Sr3WO6 [P21/c], (10-1) surface, ending in O over O, O and Sr | r2SCAN | filled surface states above valence top 0.93 eV | tensile surface stress averaged over directions 1.8 N/m
CuZn(OH)3Cl [P21/m], (001) surface plane, Cl-terminated, with 3 H beneath | r²SCAN+rVV10 | outer atoms move out from slab middle (Cl) -0.06 Å
corundum-type Mg4Ta2O9 [P-3c1], Li on Mg's site, site 4d at 1/3 2/3 0.31 | DD-RSH-CAM | transition level above valence band (+2/+1) 1.36 eV | transition level below conduction band (+2/+1) 6.51 eV | transition level above valence band (+1/0) 1.88 eV | transition level below conduction band (+1/0) 5.99 eV | transition level above valence band (0/-1) 2.19 eV | transition level below conduction band (0/-1) 5.68 eV
Sc5Bi3S [P63/mcm], (0001) surface, ending in Sc3Bi3 over Sc2S | r2SCAN | work function 3.64 eV
NaYRuH6 [F-43m], substitutional Hf on the Y site | r²SCAN with HSE06 band edges | transition level above valence band (+1/0) 3.88 eV | transition level below conduction band (+1/0) 0.06 eV
orthorhombic tantalum(V) nitride, small electron polaron | r2SCAN (remark: no self-trapped carrier was found) | trapping energy 0.00 eV
EuSn [Cmcm], (001) surface plane, EuSn-terminated, with EuSn beneath | r2SCAN | outer atoms move out from slab middle (Eu) 0.18 Å | outer atoms move out from slab middle (Sn) 0.16 Å
α-quartz germania [P3121], Hf–N defect pair (Hf(Ge)–N(O)) | HSE06 | net spin moment (charge +1) 2 μB | net spin moment (charge 0) 1 μB | net spin moment (charge -1) 0 μB